Relaxed structures from a DFT study of these cases:
- an O vacancy with 2 N in place of 2 O beside it near the interface of amorphous HfO2 on amorphous In2O3
- an O vacancy near the interface of amorphous HfO2 on amorphous In2O3

They can include metastable forms and reference structures, such as a clean host or a free molecule. Learned potentials proposed many of the starting structures, and made any amorphous part.

A periodic cell (Hf40In52N2O155, charge +2), relaxed in r2SCAN:
249
Lattice="11 0 0 0 11 0 0 0 26.2338" pbc="T T T"
Hf 7.716 8.179 0.173
Hf 5.636 5.463 0.286
O 9.527 7.171 0.27
O 5.848 9.525 0.262
In 9.738 0.204 0.539
In 1.824 5.6 0.461
O 1.136 0.838 0.592
O 10.912 4.581 0.586
O 3.901 6.388 0.594
O 7.659 1.038 0.762
O 2.622 3.635 1.089
O 2.675 9.512 1.149
In 4.384 8.299 1.293
In 5.805 0.366 1.473
In 0.664 2.81 1.549
O 8.696 9.475 1.525
O 3.871 1.279 1.614
O 6.545 7.205 1.593
In 10.792 8.373 1.8
O 9.844 1.788 1.92
In 7.971 2.938 2.082
O 5.686 4.588 2.052
O 1.106 6.732 2.303
In 2.188 0.122 2.419
In 4.24 3.157 2.62
O 6.16 2.059 2.87
O 8.233 4.863 2.889
In 10.147 5.607 3.131
O 0.267 10.052 3.157
O 0.392 4.062 3.256
O 4.39 7.588 3.308
O 6.033 10.188 3.284
In 6.467 6.059 3.409
In 7.886 9.084 3.373
O 1.254 1.705 3.473
O 9.666 7.626 3.516
In 2.554 6.551 3.829
In 10.254 0.997 3.877
O 3.605 4.762 3.963
O 8.581 2.259 4.231
O 2.986 10.36 4.207
In 6.678 0.927 4.576
O 3.685 2.4 4.574
O 7.113 7.667 4.62
In 1.77 3.555 4.672
O 8.476 10.647 4.706
In 4.625 9.107 4.8
In 1.048 9.431 5.062
O 2.52 8.017 5.34
O 6.462 5.134 5.383
O 9.569 5.329 5.382
O 1.471 5.585 5.502
In 8.173 3.76 5.611
In 4.757 3.863 5.732
In 9.032 7.301 5.71
In 3.15 0.828 5.804
O 5.155 0.025 5.904
O 10.985 0.566 5.862
O 6.494 2.511 6.04
O 10.388 8.783 6.26
N 1.303 10.992 6.557
O 1.208 3.073 6.661
O 4.798 8.211 6.737
In 9.015 10.372 6.717
In 10.972 4.852 6.968
In 6.051 6.492 7.113
In 2.691 6.801 7.062
O 3.97 2.394 7.246
O 4.268 5.339 7.158
O 7.731 7.872 7.248
O 9.409 3.167 7.307
In 5.788 1.38 7.675
In 0.066 1.709 7.743
O 7.24 10.821 7.806
O 10.099 6.389 8.144
O 1.74 5.224 8.218
In 5.779 9.361 8.275
N 10.044 0.029 8.443
In 2.865 3.577 8.527
O 7.295 5.114 8.525
O 1.668 7.835 8.558
In 0.267 9.286 8.601
O 4.452 0.036 8.914
In 8.307 7.037 9.119
O 5.937 7.461 9.154
In 8.632 3.462 9.282
O 1.514 2.081 9.4
O 6.502 2.358 9.438
O 10.533 4.228 9.709
In 0.638 6.108 9.684
O 9.542 8.696 9.747
In 2.611 0.376 9.909
In 8.604 10.767 9.979
O 4.008 4.115 10.144
In 5.986 4.5 10.079
O 6.569 9.964 10.357
O 1.305 9.954 10.494
O 9.286 1.826 10.631
In 5.59 0.84 10.75
In 0.284 2.904 11.108
O 7.799 4.217 11.208
O 7.867 7.219 11.219
In 5.67 7.878 11.205
O 3.536 7.379 11.263
O 3.678 1.103 11.498
O 1.611 4.691 11.531
O 0.417 7.109 11.456
O 5.697 5.792 11.748
In 3.609 5.351 11.927
In 9.623 8.219 11.853
In 1.958 8.539 11.903
O 8.918 10.231 12.054
O 6.754 1.066 12.394
In 8.226 2.557 12.395
O 0.917 1.589 12.721
O 10.164 3.702 12.84
In 7.664 5.742 12.759
In 0.213 5.498 12.985
In 2.98 2.266 13.114
O 4.402 3.707 13.134
O 5.788 8.737 13.125
O 0.156 9.038 13.28
In 10.424 10.98 13.307
O 9.469 6.758 13.435
In 7.179 10.251 13.36
O 3.08 9.082 13.564
O 9.224 1.573 13.996
O 7.172 3.519 14.099
O 1.547 3.943 14.231
O 3.962 6.105 14.171
Hf 0.071 2.655 14.609
O 6.702 6.045 14.576
O 3.593 1.043 14.657
O 0.771 6.47 14.748
Hf 4.488 8.118 14.721
O 8.734 9.336 14.708
Hf 5.357 4.367 14.798
In 2.208 10.454 14.84
O 0.45 0.557 15.116
Hf 10.421 8.046 15.144
O 6.864 0.408 15.163
Hf 2.413 5.541 15.537
Hf 7.906 2.268 15.602
O 9.645 3.682 15.628
O 1.168 8.853 15.727
O 6.167 8.473 15.794
O 3.559 3.886 15.928
O 3.842 9.78 16.086
Hf 4.891 0.657 16.216
O 5.877 2.663 16.232
O 9.22 6.581 16.28
O 3.323 7.223 16.331
Hf 7.13 6.881 16.433
Hf 8.068 10.133 16.522
O 9.104 0.9 16.588
O 0.854 2.463 16.595
O 5.669 5.416 16.704
O 10.043 9.46 16.928
Hf 9.376 4.777 17.289
Hf 0.054 0.777 17.405
O 1.712 5.091 17.38
Hf 2.251 8.56 17.395
O 8.008 3.283 17.458
O 6.225 10.751 17.488
O 3.651 1.217 17.652
Hf 2.535 3.15 17.651
O 7.815 8.409 17.756
O 1.53 10.46 17.852
Hf 6.207 4.038 17.993
O 0.639 7.522 18.141
O 7.63 5.657 18.238
O 4.362 3.503 18.551
O 10.579 4.481 18.8
Hf 9.897 8.647 18.812
O 8.452 10.415 18.825
O 10.053 1.579 19.046
O 1.465 1.7 18.953
Hf 6.542 9.702 19.134
O 3.133 9.062 19.219
Hf 2.899 0.184 19.378
Hf 1.186 5.851 19.375
O 5.816 7.862 19.377
O 3.134 6.269 19.595
O 2.094 3.915 19.65
O 9.056 7.201 19.905
O 4.935 10.743 19.914
Hf 0.208 2.95 20.135
O 6.118 4.492 20.079
Hf 7.136 6.422 20.199
O 10.495 9.908 20.243
Hf 8.91 0.627 20.434
Hf 4.059 3.711 20.522
Hf 4.009 7.688 20.511
O 7.179 1.82 20.6
O 0.515 7.422 20.669
O 3.647 1.74 20.779
O 7.162 10.26 21.064
O 0.256 4.924 21.212
O 1.909 10.775 21.217
O 8.398 5.163 21.308
O 9.555 2.513 21.351
Hf 5.593 0.803 21.533
O 5.465 6.658 21.509
Hf 0.845 9.108 21.724
Hf 7.424 3.512 21.831
Hf 9.892 6.544 21.838
O 1.056 2.486 22.011
O 3.168 4.732 22.019
O 7.792 7.621 21.997
O 2.795 8.076 22.067
O 5.344 2.88 22.159
O 9.315 0.138 22.374
O 10.022 8.536 22.636
O 4.233 10.941 22.729
Hf 2.436 1.071 22.827
Hf 8.038 9.574 22.878
Hf 1.295 4.446 23.033
O 6.441 4.785 23.238
O 0.666 6.474 23.241
Hf 10.201 1.809 23.289
Hf 6.461 6.816 23.353
O 6.756 0.35 23.512
O 8.198 2.809 23.512
Hf 4.428 4.378 23.627
O 6.176 8.845 23.675
O 0.783 0.607 23.835
O 2.963 2.818 23.843
O 1.175 9.029 23.833
O 9.238 6.289 23.903
O 4.544 6.422 23.991
Hf 2.631 7.316 24.015
O 10.76 3.66 24.077
Hf 5.04 10.35 24.526
O 2.469 5.22 24.56
Hf 10.485 7.872 24.666
O 8.626 9.048 24.787
O 3.133 0.412 24.871
O 9.283 1.143 25.007
O 3.551 8.896 24.955
Hf 7.367 1.851 25.1
In 9.409 4.782 25.369
O 6.905 6.591 25.383
O 4.929 3.861 25.539
O 5.46 1.144 25.587
Hf 1.802 10.067 25.558
O 1.287 7.382 25.68
In 3.481 2.215 25.902
O 7.798 3.684 26.192
O 10.893 9.518 26.216

A periodic cell (Hf40In52N2O155, charge +4), relaxed in r2SCAN:
249
Lattice="11 0 0 0 11 0 0 0 26.2338" pbc="T T T"
O 9.62 7.147 0.227
Hf 7.827 8.175 0.231
O 5.826 9.597 0.245
Hf 5.522 5.636 0.256
In 1.815 5.522 0.396
O 7.804 0.663 0.547
O 10.966 4.497 0.498
In 9.863 0.221 0.628
O 1.1 0.849 0.651
O 3.758 6.481 0.654
O 2.62 3.62 1.126
O 2.562 9.487 1.095
In 4.341 8.409 1.198
In 5.925 0.441 1.401
In 0.638 2.789 1.523
O 6.401 7.34 1.485
In 0.155 8.326 1.468
O 3.922 1.262 1.591
O 8.926 9.323 1.577
O 9.805 1.802 2.092
In 8.151 3.29 2.109
O 5.609 4.828 2.088
In 2.228 0.086 2.45
O 1.048 6.613 2.405
O 6.359 2.257 2.482
In 4.327 3.221 2.486
O 8.29 5.28 2.856
O 0.486 9.856 2.922
O 10.965 3.903 3.338
O 4.463 7.674 3.316
O 6.382 10.527 3.33
In 6.463 6.357 3.357
In 10.218 5.811 3.466
In 8.29 9.556 3.476
O 1.446 1.789 3.56
In 2.663 6.694 3.763
O 3.363 4.698 4.023
O 9.875 7.887 4.013
O 3.388 10.402 4.099
In 10.317 1.726 4.213
O 8.378 2.643 4.286
In 6.563 1.39 4.44
O 4.437 2.33 4.38
O 7.122 8.111 4.495
In 1.593 3.7 4.616
In 5.08 9.235 4.713
O 9.031 0.014 4.822
In 0.506 9.029 4.826
O 6.279 5.436 5.342
O 2.236 8.023 5.333
O 1.117 5.619 5.429
In 3.471 0.872 5.526
O 9.322 5.616 5.546
In 4.684 3.986 5.684
In 7.943 4.08 5.723
O 0.773 10.949 5.714
In 8.75 7.588 5.838
O 5.487 0.148 5.94
O 0.339 2.807 6.057
O 6.42 2.773 6.198
O 4.829 8.372 6.625
N 1.744 0.02 6.665
O 10.214 8.914 6.662
In 2.422 6.642 6.932
In 9.29 10.839 6.916
O 3.801 2.433 7.048
In 10.693 4.884 6.983
O 4.08 5.353 7.156
In 5.797 6.564 7.243
O 9.111 3.399 7.363
O 7.501 7.901 7.407
In 5.822 1.444 7.663
N 1.594 10.451 7.73
In 10.762 1.962 7.965
O 1.54 4.839 8.011
O 7.457 10.925 8.065
In 5.816 9.41 8.238
O 10.131 6.446 8.429
In 2.911 3.451 8.602
O 7.155 5.205 8.564
O 1.765 7.451 8.682
In 0.236 8.793 8.659
O 4.524 0.125 8.804
In 8.239 7.053 9.166
O 5.644 7.511 9.178
O 1.475 1.974 9.316
In 8.447 3.463 9.345
O 6.368 2.442 9.459
O 10.528 3.861 9.536
In 2.537 0.145 9.664
O 9.414 8.978 9.66
In 0.771 5.791 9.756
In 5.896 4.571 10.131
In 8.326 10.758 10.14
O 3.926 4.144 10.191
O 1.221 9.767 10.424
O 6.353 9.903 10.413
O 9.175 1.683 10.5
In 5.445 0.853 10.716
In 0.282 2.756 11.137
O 7.749 4.22 11.228
O 7.819 7.264 11.184
In 5.479 7.9 11.206
O 3.505 0.992 11.328
O 3.392 7.282 11.337
O 0.289 7.03 11.38
O 1.52 4.634 11.462
O 5.637 5.821 11.786
In 9.589 8.207 11.844
In 3.539 5.311 12.047
In 1.844 8.481 11.951
O 8.811 10.16 12.125
O 6.745 1.014 12.271
In 8.181 2.538 12.409
O 0.944 1.581 12.772
O 10.116 3.632 12.752
In 7.585 5.795 12.765
In 3.002 2.118 13.031
In 0.114 5.457 12.995
O 4.356 3.626 13.116
O 5.737 8.661 13.136
O 0.11 8.961 13.286
O 9.396 6.728 13.424
In 7.046 10.217 13.367
O 3.055 9.028 13.565
In 10.186 10.789 13.612
O 9.205 1.568 13.992
O 7.118 3.433 14.096
O 1.461 3.999 14.206
O 3.931 6.037 14.181
O 3.64 0.957 14.604
Hf 0.082 2.615 14.594
O 6.664 5.972 14.6
O 0.742 6.455 14.731
O 8.767 9.363 14.697
Hf 5.326 4.296 14.825
Hf 4.451 8.073 14.755
In 2.204 10.414 14.833
O 6.856 0.372 15.143
O 0.453 0.519 15.143
Hf 10.423 7.98 15.2
Hf 2.373 5.494 15.541
Hf 7.906 2.239 15.621
O 9.633 3.65 15.606
O 1.166 8.825 15.735
O 6.176 8.431 15.763
O 3.525 3.832 15.906
O 3.833 9.734 16.099
Hf 4.891 0.619 16.223
O 5.871 2.618 16.249
O 9.197 6.536 16.275
O 3.306 7.178 16.332
Hf 7.11 6.832 16.456
Hf 8.062 10.092 16.541
O 9.117 0.848 16.567
O 0.869 2.442 16.573
O 5.652 5.356 16.719
O 10.024 9.367 16.919
Hf 9.379 4.735 17.294
Hf 0.076 0.77 17.419
O 1.717 5.055 17.387
Hf 2.265 8.539 17.41
O 8.019 3.239 17.467
O 6.234 10.72 17.481
O 3.638 1.183 17.631
Hf 2.548 3.115 17.667
O 7.782 8.372 17.758
O 1.523 10.425 17.873
Hf 6.221 3.999 18.02
O 0.655 7.487 18.127
O 7.636 5.62 18.242
O 4.376 3.456 18.555
O 10.596 4.458 18.796
Hf 9.928 8.619 18.828
O 8.475 10.378 18.814
O 1.478 1.678 18.945
O 10.062 1.572 19.027
Hf 6.558 9.672 19.141
O 3.149 9.024 19.243
Hf 2.917 0.151 19.386
Hf 1.216 5.825 19.371
O 5.83 7.836 19.414
O 3.171 6.222 19.605
O 2.119 3.891 19.66
O 9.078 7.169 19.892
O 4.958 10.747 19.887
Hf 0.228 2.935 20.133
O 6.115 4.487 20.083
Hf 7.147 6.398 20.227
O 10.53 9.902 20.235
Hf 8.945 0.607 20.431
Hf 4.087 3.716 20.529
Hf 4.043 7.634 20.543
O 7.223 1.815 20.594
O 0.549 7.414 20.653
O 3.672 1.729 20.788
O 7.187 10.255 21.05
O 0.294 4.921 21.199
O 1.956 10.756 21.216
O 9.607 2.481 21.341
O 8.427 5.132 21.296
Hf 5.628 0.801 21.501
O 5.498 6.629 21.578
Hf 0.885 9.091 21.71
Hf 9.914 6.525 21.813
Hf 7.472 3.483 21.858
O 1.118 2.479 22
O 3.241 4.759 22.04
O 7.825 7.607 21.974
O 2.84 8.021 22.1
O 5.385 2.868 22.155
O 9.361 0.123 22.375
O 10.054 8.532 22.608
O 4.297 10.94 22.719
Hf 2.536 1.097 22.793
Hf 8.056 9.569 22.865
Hf 1.346 4.455 23.01
Hf 10.294 1.781 23.282
O 6.503 4.756 23.266
O 0.669 6.461 23.266
Hf 6.583 6.796 23.412
O 6.838 0.309 23.518
O 8.29 2.777 23.507
Hf 4.497 4.376 23.647
O 6.183 8.821 23.65
O 0.906 0.559 23.82
O 3.022 2.835 23.847
O 9.204 6.269 23.846
O 1.229 8.974 23.806
O 10.817 3.664 24.023
Hf 2.685 7.322 24.047
O 4.658 6.402 24.168
O 2.506 5.239 24.55
Hf 5.127 10.37 24.525
Hf 10.496 7.863 24.606
O 8.597 8.956 24.754
O 3.228 0.446 24.869
O 9.503 1.199 25.037
O 3.569 8.919 24.959
Hf 7.523 1.776 25.114
In 9.448 4.751 25.295
O 7.019 6.548 25.437
Hf 1.814 10.147 25.431
O 5.552 1.226 25.548
O 4.918 3.936 25.611
O 1.259 7.37 25.748
In 3.575 2.231 25.898
O 10.896 9.576 26.007
O 7.966 3.571 26.22

A periodic cell (Hf40In52N2O155, charge +2), relaxed in r2SCAN:
249
Lattice="11 0 0 0 11 0 0 0 26.2338" pbc="T T T"
O 9.549 7.12 0.234
Hf 7.717 8.171 0.169
O 5.888 9.52 0.216
Hf 5.594 5.501 0.289
In 1.847 5.556 0.424
O 1.095 0.832 0.549
O 10.979 4.52 0.502
O 3.863 6.421 0.604
In 9.817 0.201 0.677
O 7.733 0.983 0.796
O 2.724 9.514 1.035
O 2.642 3.623 1.104
In 4.414 8.326 1.292
In 5.847 0.372 1.454
In 0.659 2.785 1.482
O 8.772 9.373 1.512
O 3.903 1.269 1.597
O 6.459 7.23 1.555
In 10.908 8.251 1.576
O 9.849 1.805 2.08
In 8.012 3.026 2.11
O 5.672 4.619 2.065
In 2.183 0.056 2.345
O 1.047 6.589 2.334
In 4.254 3.141 2.609
O 6.184 2.1 2.845
O 8.254 5.046 2.772
O 0.409 9.88 2.811
O 6.139 10.202 3.219
O 0.11 3.891 3.327
In 10.149 5.678 3.336
O 4.395 7.574 3.328
O 1.454 1.762 3.357
In 6.469 6.125 3.391
In 8.057 9.199 3.411
In 2.53 6.704 3.835
O 9.852 7.785 3.807
O 3.54 4.814 3.913
O 3.217 10.242 4.013
In 10.437 1.746 4.186
O 8.45 2.453 4.349
In 1.807 3.657 4.526
In 6.708 1.008 4.561
O 7.086 7.794 4.574
O 3.707 2.437 4.657
In 4.938 9.068 4.752
In 0.481 9.271 4.792
O 8.375 10.715 4.799
O 2.149 8.143 5.344
O 6.335 5.245 5.407
O 9.364 5.397 5.414
O 1.373 5.595 5.412
O 0.081 0.266 5.546
In 3.219 0.58 5.495
In 4.658 3.962 5.697
In 7.964 3.846 5.823
O 5.3 0.013 5.869
In 8.886 7.361 5.878
O 0.485 2.957 5.984
O 6.269 2.591 6.129
O 10.27 8.791 6.477
O 4.726 8.16 6.675
In 9.168 10.62 6.688
In 10.761 4.759 6.907
In 2.477 6.763 6.954
O 4.074 5.237 7.237
In 5.856 6.433 7.271
N 2.599 1.07 7.403
O 9.239 3.159 7.358
O 7.527 7.837 7.362
In 0.448 1.574 7.528
O 3.626 2.207 7.55
In 5.762 1.299 7.684
O 7.402 10.868 7.908
O 1.515 5.003 8.072
O 10.003 6.376 8.078
In 5.944 9.281 8.269
N 10.309 0.067 8.408
O 7.193 5.093 8.529
O 1.616 7.648 8.593
In 0.24 9.147 8.643
In 2.84 3.692 8.835
O 4.675 10.906 8.907
In 8.278 6.96 9.157
O 5.774 7.406 9.216
In 8.567 3.361 9.312
O 6.445 2.352 9.433
O 1.434 2.212 9.5
In 2.651 0.374 9.563
In 0.575 6.012 9.672
O 9.49 8.711 9.718
O 10.338 4.317 9.866
In 8.691 10.77 9.913
In 6.006 4.502 10.188
O 4.046 4.165 10.322
O 1.433 9.928 10.355
O 6.674 9.851 10.402
O 9.24 1.774 10.647
In 5.638 0.712 10.715
In 0.224 2.901 11.121
O 7.885 7.164 11.216
O 3.668 1.058 11.261
O 7.781 4.171 11.252
O 3.534 7.369 11.329
In 5.658 7.871 11.25
O 0.392 7.144 11.403
O 1.596 4.735 11.455
O 5.713 5.798 11.851
In 9.61 8.229 11.851
In 1.961 8.577 11.863
O 8.95 10.249 12.036
In 3.591 5.388 12.056
O 6.69 1.049 12.413
In 8.195 2.511 12.424
O 0.948 1.62 12.757
In 7.692 5.713 12.799
In 3.071 2.112 12.941
O 10.151 3.71 12.856
In 0.215 5.521 12.963
O 4.345 3.671 13.176
O 5.799 8.735 13.155
O 0.183 9.047 13.263
In 7.196 10.242 13.343
O 9.473 6.774 13.44
In 10.408 10.962 13.37
O 3.087 9.088 13.555
O 9.238 1.578 14.009
O 7.157 3.487 14.107
O 1.493 4.056 14.243
O 3.976 6.098 14.203
O 3.644 1.01 14.592
Hf 0.109 2.683 14.595
O 6.737 6 14.615
O 0.792 6.525 14.724
Hf 4.482 8.136 14.74
O 8.768 9.372 14.679
Hf 5.348 4.341 14.819
In 2.218 10.456 14.832
O 0.472 0.567 15.139
Hf 10.439 8.049 15.145
O 6.885 0.405 15.158
Hf 2.397 5.546 15.544
Hf 7.927 2.264 15.618
O 9.649 3.674 15.634
O 1.179 8.873 15.737
O 6.182 8.458 15.797
O 3.549 3.886 15.941
O 3.854 9.783 16.084
Hf 4.906 0.654 16.197
O 5.883 2.656 16.242
O 9.232 6.58 16.289
O 3.324 7.232 16.339
Hf 7.132 6.861 16.447
Hf 8.077 10.127 16.512
O 9.119 0.885 16.595
O 0.87 2.48 16.595
O 5.66 5.4 16.723
O 10.041 9.428 16.91
Hf 9.39 4.771 17.293
Hf 0.077 0.791 17.399
O 1.707 5.095 17.385
Hf 2.252 8.56 17.405
O 8.022 3.273 17.471
O 6.234 10.744 17.473
O 3.645 1.21 17.619
Hf 2.549 3.151 17.652
O 7.82 8.404 17.761
O 1.529 10.455 17.871
Hf 6.219 4.024 18.003
O 0.648 7.52 18.146
O 7.64 5.646 18.239
O 4.379 3.471 18.558
O 10.591 4.471 18.808
Hf 9.893 8.636 18.796
O 8.465 10.411 18.816
O 10.069 1.575 19.046
O 1.481 1.698 18.951
Hf 6.556 9.696 19.12
O 3.158 9.054 19.224
Hf 2.916 0.18 19.368
Hf 1.204 5.84 19.374
O 5.837 7.853 19.389
O 3.157 6.251 19.588
O 2.112 3.911 19.654
O 9.082 7.173 19.892
O 4.957 10.764 19.885
Hf 0.225 2.941 20.141
O 6.128 4.482 20.081
Hf 7.15 6.405 20.204
O 10.503 9.891 20.234
Hf 8.939 0.612 20.434
Hf 4.079 3.711 20.524
Hf 4.033 7.664 20.512
O 7.213 1.813 20.602
O 0.545 7.398 20.674
O 3.657 1.735 20.788
O 7.175 10.252 21.05
O 0.276 4.907 21.215
O 1.935 10.76 21.203
O 8.419 5.134 21.296
O 9.589 2.485 21.367
Hf 5.617 0.799 21.512
O 5.482 6.63 21.524
Hf 0.863 9.095 21.7
Hf 9.908 6.519 21.822
Hf 7.46 3.486 21.853
O 1.088 2.47 22.01
O 3.195 4.733 22.024
O 7.807 7.6 21.972
O 2.817 8.039 22.063
O 5.37 2.867 22.152
O 9.338 0.115 22.379
O 10.034 8.52 22.611
O 4.27 10.933 22.71
Hf 2.49 1.074 22.799
Hf 8.041 9.558 22.859
Hf 1.314 4.427 23.031
O 6.476 4.758 23.245
Hf 10.241 1.766 23.311
O 0.662 6.446 23.259
Hf 6.511 6.792 23.363
O 6.799 0.311 23.518
O 8.235 2.765 23.529
Hf 4.461 4.369 23.625
O 6.172 8.817 23.637
O 0.847 0.557 23.815
O 2.991 2.817 23.84
O 1.193 8.98 23.794
O 9.216 6.264 23.868
O 4.588 6.402 24.029
Hf 2.654 7.303 24.008
O 10.777 3.636 24.056
Hf 5.076 10.337 24.513
O 2.493 5.214 24.553
Hf 10.487 7.861 24.619
O 8.595 8.971 24.752
O 3.184 0.426 24.857
O 3.56 8.902 24.881
O 9.375 1.103 25.059
Hf 7.457 1.793 25.133
In 9.427 4.774 25.354
O 6.939 6.549 25.399
Hf 1.799 10.091 25.463
O 5.522 1.141 25.589
O 4.934 3.874 25.554
O 1.274 7.372 25.71
In 3.541 2.213 25.895
O 10.88 9.53 26.079
O 7.872 3.621 26.208

A periodic cell (Hf40In52N2O155, charge +2), relaxed in r2SCAN:
249
Lattice="11 0 0 0 11 0 0 0 26.2338" pbc="T T T"
O 7.876 3.651 0.005
O 0.013 9.536 0.106
O 9.501 7.17 0.159
In 9.565 0.028 0.312
Hf 5.445 5.49 0.276
O 5.815 9.593 0.274
O 10.963 4.525 0.442
O 1.438 0.954 0.459
In 1.776 5.626 0.515
O 7.626 0.879 0.575
O 3.8 6.518 0.624
O 2.59 3.697 1.17
O 2.784 9.579 1.21
In 5.77 0.463 1.393
In 0.609 2.751 1.419
In 4.435 8.346 1.449
O 8.652 9.39 1.423
O 3.87 1.306 1.656
O 9.849 1.581 1.738
O 6.513 7.466 1.69
In 10.684 8.376 1.888
In 8.135 2.981 2.08
O 5.513 4.769 2.116
O 0.974 6.682 2.392
In 2.269 0.087 2.54
O 6.261 2.153 2.647
In 4.234 3.155 2.666
O 10.824 3.772 3.174
O 8.177 4.853 3.179
In 7.627 9.144 3.17
O 0.378 9.994 3.239
O 5.817 10.278 3.218
O 1.328 1.744 3.308
In 6.444 6.142 3.42
In 10.187 5.672 3.492
O 4.205 7.614 3.455
O 9.429 7.657 3.503
In 10.17 0.888 3.689
In 2.414 6.557 3.977
O 8.511 2.2 4.106
O 3.285 4.582 4.111
In 6.554 1.047 4.495
In 1.437 3.504 4.486
O 2.963 10.443 4.549
O 4.314 2.134 4.559
O 6.815 7.88 4.617
O 8.353 10.542 4.65
In 4.727 9.142 4.885
O 0.783 5.475 5.082
In 8.17 3.865 5.342
O 6.312 5.194 5.356
In 1.092 9.693 5.394
O 10.82 0.741 5.595
In 8.772 7.738 5.576
O 2.201 7.872 5.573
In 4.737 3.826 5.736
O 9.165 5.688 5.654
In 3.242 0.965 6.06
O 6.691 2.572 6.076
O 5.414 10.924 6.062
O 1.85 2.718 6.354
O 10.361 8.835 6.362
In 9.321 10.671 6.628
O 4.747 8.155 6.8
In 10.762 5.296 6.972
O 9.66 3.366 7.162
O 4.247 5.311 7.226
In 6.081 6.414 7.153
In 2.93 7.015 7.329
O 7.605 7.98 7.305
O 4.244 2.431 7.356
N 1.675 10.638 7.428
In 0.264 1.971 7.464
In 6.061 1.385 7.667
O 1.647 5.201 7.936
O 7.744 10.98 7.999
N 0.182 10.983 8.08
In 5.949 9.353 8.201
In 2.992 3.686 8.441
O 10.274 6.737 8.448
O 7.403 5.155 8.525
In 0.301 8.951 8.741
O 4.657 0.022 8.779
O 1.919 7.696 8.961
In 8.31 7.141 9.148
In 8.694 3.468 9.197
O 5.924 7.412 9.167
O 1.608 2.241 9.274
In 2.493 0.244 9.444
O 6.625 2.39 9.453
O 10.547 4.25 9.688
O 9.457 8.973 9.738
In 0.866 5.943 9.791
O 4.062 4.244 10.105
In 6.067 4.51 10.086
In 8.508 10.822 10.08
O 6.555 9.877 10.318
O 9.371 1.746 10.461
In 5.521 0.762 10.649
O 1.287 9.952 10.562
In 0.377 2.875 11.011
O 3.565 0.989 11.19
O 7.891 4.21 11.174
O 7.928 7.247 11.22
In 5.693 7.866 11.213
O 3.598 7.342 11.365
O 1.651 4.714 11.473
O 0.423 7.122 11.461
O 5.777 5.767 11.784
In 9.668 8.241 11.876
In 2.009 8.549 11.875
In 3.672 5.325 11.972
O 8.939 10.239 12.111
O 6.81 1.004 12.219
In 8.263 2.533 12.331
O 0.983 1.623 12.687
O 10.214 3.667 12.744
In 7.721 5.72 12.761
In 3.104 2.052 12.906
In 0.222 5.5 12.992
O 4.366 3.63 13.117
O 5.807 8.736 13.131
In 10.525 0.013 13.241
O 0.154 9.046 13.322
O 9.487 6.743 13.438
In 7.198 10.246 13.374
O 3.084 9.065 13.582
O 9.259 1.568 13.939
O 7.159 3.46 14.03
O 1.482 4.058 14.239
O 4.007 6.06 14.187
O 3.677 0.977 14.562
Hf 0.109 2.677 14.573
O 6.764 5.978 14.592
O 0.8 6.53 14.738
Hf 4.489 8.098 14.722
Hf 5.356 4.332 14.79
O 8.701 9.269 14.752
In 2.231 10.438 14.859
O 6.887 0.416 15.13
O 0.5 0.578 15.081
Hf 10.444 8.061 15.159
Hf 2.407 5.543 15.539
Hf 7.932 2.274 15.563
O 9.649 3.688 15.579
O 6.144 8.43 15.808
O 1.179 8.873 15.773
O 3.553 3.874 15.918
O 3.857 9.782 16.107
Hf 4.906 0.651 16.203
O 5.893 2.665 16.207
O 9.254 6.58 16.297
O 3.324 7.231 16.321
Hf 7.151 6.865 16.425
Hf 8.092 10.14 16.525
O 9.13 0.91 16.554
O 0.86 2.477 16.578
O 5.675 5.399 16.696
O 10.065 9.496 16.954
Hf 9.398 4.769 17.269
Hf 0.074 0.779 17.39
O 8.018 3.288 17.425
O 1.724 5.105 17.385
Hf 2.277 8.561 17.423
O 6.245 10.748 17.459
O 3.645 1.225 17.607
Hf 2.546 3.157 17.643
O 7.822 8.408 17.764
O 1.552 10.46 17.87
Hf 6.22 4.037 17.993
O 7.644 5.654 18.239
O 0.655 7.538 18.175
O 4.376 3.489 18.556
O 10.589 4.49 18.795
Hf 9.909 8.657 18.824
O 8.45 10.426 18.822
O 1.482 1.71 18.937
O 10.077 1.567 19.027
Hf 6.547 9.711 19.128
O 3.155 9.052 19.262
Hf 2.909 0.189 19.376
Hf 1.192 5.864 19.399
O 5.814 7.875 19.422
O 3.152 6.258 19.63
O 2.101 3.925 19.651
O 9.082 7.191 19.918
O 4.954 10.795 19.855
Hf 0.221 2.958 20.122
O 6.114 4.522 20.081
Hf 7.145 6.454 20.201
O 10.493 9.906 20.258
Hf 8.91 0.643 20.419
Hf 4.051 3.716 20.529
O 7.17 1.822 20.553
Hf 4.021 7.668 20.566
O 0.548 7.438 20.716
O 3.626 1.737 20.794
O 7.156 10.263 21.07
O 0.26 4.959 21.207
O 1.92 10.769 21.204
O 9.54 2.55 21.295
O 8.347 5.22 21.386
Hf 5.594 0.793 21.514
O 5.502 6.668 21.598
Hf 7.403 3.507 21.789
Hf 0.861 9.123 21.76
Hf 9.885 6.575 21.859
O 1.056 2.519 22
O 3.182 4.74 22.037
O 7.76 7.714 21.972
O 5.336 2.865 22.143
O 2.811 8.037 22.129
O 9.315 0.168 22.354
O 10.037 8.563 22.655
O 4.274 10.843 22.676
Hf 2.45 1.063 22.815
Hf 8.087 9.596 22.903
Hf 1.267 4.473 23.047
Hf 10.198 1.861 23.251
O 6.446 4.697 23.311
O 0.547 6.463 23.328
O 8.144 2.728 23.42
Hf 6.62 6.697 23.397
O 6.752 0.261 23.501
Hf 4.405 4.356 23.661
O 0.773 0.63 23.772
O 2.917 2.821 23.871
O 9.015 6.404 23.864
O 1.214 9.047 23.873
O 10.652 3.757 23.988
O 4.649 6.38 24.122
Hf 2.698 7.327 24.09
O 6.482 8.701 24.113
Hf 5.078 10.374 24.53
O 2.479 5.247 24.55
Hf 10.524 7.92 24.706
O 3.175 0.372 24.768
O 8.845 9.301 24.861
O 9.315 1.288 24.978
O 3.615 8.896 24.974
Hf 7.346 1.927 25.094
In 9.371 4.94 25.403
O 5.409 1.2 25.509
O 6.929 6.454 25.53
O 4.853 3.847 25.599
Hf 1.883 10.073 25.62
O 1.326 7.407 25.706
In 3.306 2.161 25.953
Hf 7.558 8.278 26.171
